Simulation summary

crystal & symmetry & case & theory & result \\
\hline
SiS2 & P6_322, #182 & - & DD-PBE0 & calculated smallest direct gap 3.248 eV \\
magnesite (MgCO3) & R-3c, #167 & -0.75% biaxial strain in the (0001) plane & DFT (PBEsol) & calculated band gap 4.93 eV \\